tetragonal RuIn2 [P4/mmm]
functional: r2SCAN
⟨V_Bader⟩(Ru): 20.2 Å3
⟨V_Bader⟩(In): 21.5 Å3

ScNbMo14 [Cmmm]
functional: r2SCAN
imaginary part of the dielectric constant due to interband transitions at 3 eV: 23
imaginary part of the dielectric constant due to interband transitions at 5 eV: 17

orthorhombic La2Co2Al [Cmmm]
functional: r2SCAN
density of states at the Fermi level: 0.51 per eV per atom

monoclinic Na3Ac2PuSe6 [C2/m]
functional: r2SCAN+rVV10
separation of the two highest valence bands in the VBM spin channel: 0.11 eV
energy offset to the valence-band maximum of the other spin channel: 1.02 eV

Y2SiO4Se [Pbcm]
functional: r2SCAN
computed min. direct gap: 3.09 eV

monoclinic La6P3TeS2 [C2/m]
functional: r2SCAN+rVV10
imaginary part of the dielectric constant due to interband transitions at 3 eV: 4.9
imaginary part of the dielectric constant due to interband transitions at 5 eV: 7.6

tetragonal Tl2MoBr6 [I4/m]
functional: r2SCAN+U+rVV10
separation of the two highest valence bands in the VBM spin channel: 0.00 eV

orthorhombic CuCdPtO4 [Imma]
functional: r2SCAN+U
hull distance: 10 meV atom⁻¹
ρ: 8.42 g/cm3
ΔEf with SOC: -0.975 eV atom⁻¹

orthorhombic NbFeB2 [Pnma]
functional: r2SCAN
modulus of elasticity in shear: 187 GPa
tensile modulus: 451 GPa
lateral contraction ratio ν: 0.21
ρ: 7.22 g/cm3
incompressibility K: 255 GPa
universal anisotropy: 0.10

ScNb5 [Cmmm]
functional: r2SCAN
Sc 3d partial density of states at the Fermi level per eV per Sc atom: 0.96
Nb 4d partial density of states at the Fermi level per eV per Nb atom: 1.06

triclinic C7H6ClNO4S [P-1]
functional: r2SCAN+rVV10
24 component of the elastic stiffness tensor in Voigt notation: 3.1 GPa
25 component of the elastic stiffness tensor in Voigt notation: -0.3 GPa
26 component of the elastic stiffness tensor in Voigt notation: 6.2 GPa
34 component of the elastic stiffness tensor in Voigt notation: 2.5 GPa
35 component of the elastic stiffness tensor in Voigt notation: -2.0 GPa
36 component of the elastic stiffness tensor in Voigt notation: -1.0 GPa

tetragonal Ti4CuGe3 [I4/mcm]
functional: r2SCAN
net magnetization: 0.23 μB/atom

rhombohedral Mg2Cr3VS8 [R-3m]
functional: HSE06
computed energy gap: 2.04 eV

monoclinic C6H3KN2O4 [Cc]
functional: r2SCAN + SOC
VB spin splitting: 0.00 meV
spin-orbit-induced spin splitting in the conduction band: 0.00 meV

orthorhombic Tl5PS4Cl2 [Amm2]
functional: r2SCAN+rVV10
hole effective mass along a: 0.47 mₑ
mh* (∥ c): 0.84 mₑ
b-axis hole effective mass: 1.3 mₑ

orthorhombic Zr5FeBi2 [Pbam]
functional: r2SCAN
resistivity–mean free path product along the worst axis: 36.5 ×10⁻¹⁶ Ω m²
spin polarization of the current: 27 %

WC-type hafnium monosulfide
functional: r2SCAN
remark: metallic, and in good metals electrons carry most of the heat
bulk/shear modulus ratio: 1.58
longitudinal sound velocity: 5.37 km/s
transverse wave speed cT: 3.15 km/s
mean acoustic wave velocity: 3.49 km/s
Debye temperature: 403 K
minimum lattice thermal conductivity: 0.98 W/m·K

hexagonal CrMoN2 [P6_3/mmc]
functional: r2SCAN
modulus of elasticity in shear: 165 GPa
tensile modulus: 413 GPa
lateral contraction ratio ν: 0.25
ρ: 7.67 g/cm3
incompressibility K: 272 GPa
universal anisotropy: 0.37

rhombohedral K3PbNp3S8 [R-3m]
functional: r2SCAN+rVV10
local magnetic moment on Np: 3.20 μB

rhombohedral Cu2TcCl6 [R-3]
functional: HSE06
computed energy gap: 1.87 eV

hexagonal DyCo3B2 [P6/mmm]
functional: r2SCAN
remark: 4f moments left out
d ln M/d ln V: 3.08
incompressibility K: 209 GPa

triclinic C14H15ClCuN2O7 [P-1]
functional: r2SCAN+rVV10
E_form: -0.44 eV atom⁻¹

monoclinic Cs3Tm2YS6 [C2/m]
functional: HSE06
remark: 4f levels left out
computed min. direct gap: 3.39 eV

monoclinic YPd2In2 [P2_1/m]
functional: r2SCAN
modulus of elasticity in shear: 36.1 GPa
tensile modulus: 96.4 GPa
lateral contraction ratio ν: 0.33
ρ: 8.29 g/cm3
incompressibility K: 96.2 GPa
universal anisotropy: 0.35